DFT results

* MgAg4P2 [R-3m]: DFT (r2SCAN) d_NN(Ag–P) 2.58 Å, d_NN(Mg–P) 2.96 Å